First-principles data

Calculations on orthorhombic Fe10Tm9Ge10 (No. 71) with DFT (r2SCAN) yield a Fe–Fe nearest-neighbor distance of 2.47 Å, a first-neighbor distance r(Fe–Ge) of 2.49 Å, a Ge–Ge nearest-neighbor distance of 2.69 Å, a first-neighbor distance r(Tm–Ge) of 2.78 Å and a first-neighbor distance r(Tm–Fe) of 3.00 Å.
With DFT (r2SCAN), we obtain for 121Sb Mössbauer spectroscopy of tetragonal SnPd2SrSb (No. 129) an isomer shift at Sb nuclei (InSb standard) of 1.31 mm/s, an electric quadrupole interaction parameter eQV_zz for antimony of -1.88 mm/s, a V_zz at the Sb nucleus of 4.30 ×10²¹ V/m² and a Sb quadrupolar asymmetry parameter η_Q of 0.00.